Computed values

[PBE0-D3(BJ)//ωB97X-D3(BJ)] gas-phase ion-pair formation e⁻ + Rh(MeCp)(C2H4) → Rh(C2H4)⁺ + MeCp⁻ + e⁻ (remark: not checked against measurements): 0 K thermochemical threshold energy = 8.69 eV
[r2SCAN-D4//ωB97X-D3(BJ)] dissociative ionization of gas-phase SO2H2 by electron impact to give S(O)H2⁺ + O + 2e⁻ (remark: not checked against measurements): 0 K thermochemical threshold energy = 14.36 eV
[ωB97X-D3(BJ)] gaseous CF3CH=CHCF3⁻, doublet, anion of: (E)-1,1,1,4,4,4-hexafluoro-2-butene: zero-point vibrational energy = 1.573 eV
[ωB97M-V//ωB97X-D3(BJ)] gaseous Os(OH)3, name: trihydroxoosmium: Os(5d) character of the hole left by vertical ionisation = 87 %, O(2p) character of the hole left by vertical ionisation = 8 %, RMS radius of the orbital vacated by vertical ionization = 1.2 Å
[rev-vdW-DF2//r2SCAN+rVV10] bare InP(110) following hydrogen adsorption, 12.2 × 10¹⁴ cm⁻² H added, reaction H(g) → H(surface), 1.47 nm² supercell (remark: r2SCAN+rVV10 missed its lab check on metals; a rebuilt layer, which a real surface needn't reach): avg. reaction energy, zero to current coverage = -2.43 eV
[r2SCAN-D4//ωB97X-D3(BJ)] gaseous Rh(acac)(CO), acac: acetylacetonate: S–T gap (E_triplet − E_singlet) = 41.9 kJ/mol
[DFT (r2SCAN)] AuAl2 (Fm-3m), (110) surface, fluorite-type structure, 17.0 Å slab, relaxed in the 1×1 cell, cut between atomic planes 2.12 Å apart, with Au and Al outermost on both sides: work function = 4.64 eV
[r2SCAN+rVV10] HfO2 in the tetragonal P42/nmc structure with Ca replacing 3.12% of the cations, charge-balanced by vacancies on 1.56% of the O sites, Hf31CaO63 SQS supercell, one configuration, matched to the polar phase's (111) plane at +2% biaxial strain, own lowest-energy orientation (remark: the tetragonal cell is distorted, and is tetragonal only on average): density = 10.148 g/cm³, effective IR-active phonon frequency = 243 1/cm